First-principles data

We ran MACE-MPA-0 (machine-learned potential) on CdMnO2 (R-3m) (remark: not the ground state) and found that its shear modulus (VRH average) is 50.14 GPa, its polycrystalline Young's modulus (Hill) is 135.0 GPa, its C11 is 232.8 GPa, its C12 is 125.2 GPa, its C13 is 99.65 GPa and its C33 is 212.7 GPa.
In the lab, CdTe (F-43m) shows a band gap of 1.5 eV (zinc blende). When CdTe is calculated with B3LYP, the calculated lowest direct bandgap is 1.660 eV.